DFT results

Calculations on a (010)-oriented surface of La₂Y₃Ni₂ (#12) (outermost layer La₂Y₃Ni₂, subsurface La₂Y₃Ni₂) with r2SCAN meta-GGA yield a vertical relaxation of surface nickel (negative towards the centre of the slab) of -0.29 angstrom and a vertical relaxation of surface lanthanum (negative towards the centre of the slab) of 0.05 angstrom. Calculations on an interstitial hydrogen atom (Hᵢ) in Al₂CS (#115) with DD-RSH-CAM yield a (0/+1) level relative to the valence band maximum of 1.49 eV and a (0/+1) level's depth below the conduction band minimum of 0.04 eV. With r2SCAN with HSE06 band edges, we obtain for a fluorine atom occupying a sulfur lattice site (F_{S}) in ScInS₂ (#166) a (0/+1) level relative to the valence band maximum of 0.83 eV and a (0/+1) level's depth below the conduction band minimum of 0.00 eV. With HSE06 hybrid DFT, we obtain for La on Ca's site in Ca3SiO (Pnma) (site 4c at -0.0 0.25 0.04) (remark: further charges may be stable) a (0/+1) level relative to the valence band maximum of 0.61 eV and a (0/+1) level's depth below the conduction band minimum of 0.00 eV. Calculations on a lithium atom occupying a silver lattice site (Li_{Ag}) in Ag₄P₂S₇ (#15) (8f site, fractional coordinates 0.24, 0.21, 0.66) with r2SCAN with HSE06 band edges yield a (-2/0) level relative to the valence band maximum of 2.19 eV and a (-2/0) level's depth below the conduction band minimum of 0.71 eV. Calculations on a gallium-on-aluminum antisite (Ga_{Al}) in ordered Ga₀.₈₇₅Al₀.₁₂₅As (#216) (Δμ at the growth limit of lowest defect ΔH_f) with r2SCAN with HSE06 band edges yield a defect formation energy at the valence band maximum (q = 0) of -0.03 eV. Calculations on TaO₂I (#63) with HSE06 hybrid DFT yield a calculated electronic band gap of a single layer of 1.55 eV. With r2SCAN meta-GGA, we obtain for a neutral samarium-site vacancy (V_{Sm}) in SmMoO₄Cl (#12) (in the samarium-rich limit) a defect formation energy (no ionic relaxation) of 15.93 eV. Calculations on an aluminum–chlorine defect pair (Al_{Zn}–Cl_{Te}) in zinc-blende ZnTe with r2SCAN meta-GGA (remark: Al_Zn–Cl_Te(-2) can rearrange into a lower defect; the host may rearrange around Al_Zn–Cl_Te(-2); Al_Zn–Cl_Te can rearrange into a lower defect) yield a metastable (-2/-1) level relative to the valence band maximum of 1.58 eV. With r2SCAN+rVV10 with HSE06 band edges, we obtain for an oxygen-site vacancy (V_{O}) in TeO₂ (#15) a (0/+2) level relative to the valence band maximum of 1.48 eV, a (0/+2) level's depth below the conduction band minimum of 2.29 eV, a (-2/0) level relative to the valence band maximum of 3.01 eV and a (-2/0) level's depth below the conduction band minimum of 0.76 eV. With r2SCAN+rVV10, we obtain for the (010) surface of Sr2PdSb2 (C2/m) (ending in Sr2PdSb2 over Sr2PdSb2) an electron work function of 3.4 eV. With HSE06 hybrid DFT, we obtain for a boron–sulfur defect pair (B_{C}–S_{C}) in cubic diamond (C) a complex binding energy (B_{C}′ + S_{C}•• -> (B_{C}-S_{C})•, isolated defects minus complex) of 3.02 eV, a complex binding energy (B_{C}′ + S_{C}• -> (B_{C}-S_{C})×, isolated defects minus complex) of 1.69 eV and a complex binding energy (B_{C}′ + S_{C}× -> (B_{C}-S_{C})′, isolated defects minus complex) of 0.65 eV. Calculations on silicon-vacancy-assisted migration of silicon-site antimony in 4H-SiC (#186) (q=-2, unpaired electrons: 1) with HSE06 hybrid DFT yield a migration energy along at least the [1 2 0] direction of 2.87 eV and a highest saddle-point energy for solute jumps of 1.55 eV. With r2SCAN+rVV10, we obtain for the (101) surface of AuSb2F12 (P-1) (ending in 2 F over F, from the bulk band edges) an electron affinity of 7.6 eV. Calculations on interstitial Mg in MgZrN2 (I41/amd) (in the growth that favours it most) with r2SCAN with HSE06 band edges (remark: further charges may be stable) yield a defect formation energy with E_F halfway between the VBM and CBM of 3.16 eV. With r2SCAN meta-GGA, we obtain for a (001)-oriented surface of Ag₂TeO₄ (#15) (outermost layer a half-occupied layer of Ag, subsurface O) an azimuthally averaged tensile surface stress of -0.1 N/m.